GGA-PBEsol gives the perovskite compound SrTiO3 ((110)-oriented film under 0% biaxial strain, space group R3c, pseudocubic setting with a ≤ b) (remark: the same calculation in PBEsol on the r2SCAN+rVV10 structure missed its lab check; its symmetry isn't settled) a high-frequency dielectric constant along a of 6.15, an ε∞ along b of 6.15 and an ε∞ (E ∥ c) of 6.19. PBE0-D3(BJ) predicts that gaseous [Be(NH2)2]2 has a minimum Be-N distance from the central atom to a ligand of 1.528 Å, a longest Be-N bond length, centre to ligand of 1.694 Å, an intrinsic atomic orbital charge on the central Be of 1.56 e, a net atomic charge of the central beryllium atom by Bader partitioning of 1.71 e and a central atom–central atom distance of 2.248 Å. HSE06 (partly with r²SCAN force constants) + T-matrix and Boltzmann transport gives Sb_Zn in zincite (ZnO) (q = +3, defect density 1×10²⁰ cm⁻³, without phonon-carrier scattering) (remark: the same calculation in r2SCAN missed its lab check on dopants that give free carriers; the change in the bonds probably reaches beyond the atoms calculated) a mode-averaged phonon scattering rate at 1.5 THz due solely to defect-induced mass disorder of 0.90 ns⁻¹, a mode-averaged phonon scattering rate at 2 THz due solely to defect-induced mass disorder of 4.5 ns⁻¹, a mode-averaged phonon scattering rate at 3 THz due solely to defect-induced mass disorder of 31 ns⁻¹ and a mode-averaged phonon scattering rate at 4 THz due solely to defect-induced mass disorder of 20 ns⁻¹. ωB97M-V//ωB97X-D3(BJ) gives gaseous TaF2(NH2) (name: amidodifluorotantalum) a lowest-energy spin multiplicity of 1. r²SCAN+rVV10 predicts that orthorhombic Pca2_1 ZrO2 with Al and Y on 6.25% and 6.25% of the cation sites and compensating V_O on 3.12% of the O sites (0 GPa, Zr28Al2Y2O62 quasirandom supercell, single configuration) (remark: a more distorted form of the stress-free polar phase is lower) has a mean qB(Al) of 2.59 e, a mean qB(Zr) of 2.68 e, a mean qB(Y) of 2.23 e and a mean qB(O) of -1.37 e. r²SCAN+rVV10 predicts that a 180° domain wall on the (100) plane of Pca2_1 ZrO2 (tetragonal pattern retained, polar layers in registry, εa = 0% and εb = +1.5% normal to the polar axis) (remark: not checked against measurements) has a computed energy gap (of a single domain, on the supercell's k-mesh) of 4.39 eV, a computed energy gap (with the walls, on the supercell's k-mesh) of 4.29 eV, a ΔE_VBM relative to a single domain of 0.01 eV and a CBO relative to a single domain of -0.09 eV. r²SCAN+rVV10 gives B and Y co-doped wurtzite AlN (12.5% and 12.5% of cation sites, respectively) (zero pressure, single Al36B6Y6N48 SQS realization, uniform (no nucleation or domain walls) switching through the layered hexagonal structure) a VTS per cation of 21.03 Å^3, a c/a at the transition state of 1.273 and a computed energy gap (at the transition state) of 2.85 eV. HSE06-D3(BJ)//r²SCAN+rVV10 gives the reaction O-H* + SiPh(OMe)3 → O-Si(OMe)3* + C6H6 (first ligand exchange) on hydroxylated α-cristobalite SiO2(101) with 4.9 single silanols per nm² (lateral cell area of 1.63 nm²) (remark: r2SCAN+rVV10 missed its lab check on barriers) an activation barrier relative to the adsorbed state of 1.79 eV, a transition-state energy relative to the separated reactants of 0.60 eV, a reverse activation energy from the adsorbed products of 2.86 eV and a max(Ej − Ei) over all states i and later states j of the reaction path, including the desorbed state of 1.79 eV. r²SCAN-D4//ωB97X-D3(BJ) gives the gas-phase dissociative ionization e⁻ + Mo(PMe3)2 → Mo(PMe3)⁺ + PMe3 + 2 e⁻ (remark: not checked against measurements) a thermochemical threshold Eth(0 K) of 5.71 eV. LC-ωPBE-D3(BJ)/SMD//B3LYP-D4 with no outer waters gives the aqueous conversion of [Zn(C2H4O7P2)(H2O)3]²⁻ (distorted trigonal bipyramidal, singlet, ligand bound by 2 phosphoryl O, protonated at alcohol O) to [Zn(C2H5O7P2)(OH)(H2O)2]²⁻ (tetrahedral, singlet, ligand bound by 1 phosphoryl O, protonated at alcohol O and phosphoryl O) (balanced by liquid water; ligand, in any protonation state: 1-hydroxyethane-1,1-diphosphonate) (remark: not checked against measurements) a standard Gibbs free energy change at 25 °C of 6.4 kJ mol⁻¹. r2SCAN meta-GGA predicts that C49 ZrSi2 (remark: not checked against measurements) has a Sharvin conductance per unit area through the (111) plane of 0.341 ×10¹⁵ S/m² and a mean ballistic G/A, averaged over all planes of 0.311 ×10¹⁵ S/m². r²SCAN-D4//ωB97X-D3(BJ) gives the gas-phase dissociative ionization e⁻ + C5F12 → n-C4F9 + CF3⁺ + 2 e⁻ (parent molecule: perfluoropentane) a thermochemical threshold Eth(0 K) of 12.64 eV.